Calculations on the (0001) surface of Ag3Te (space group P63/mmc) (9.5 Å film) with r2SCAN+SOC yield an electronic DOS in a window of about ±0.2 eV centered on the Fermi energy of 0.239 states/eV per atom.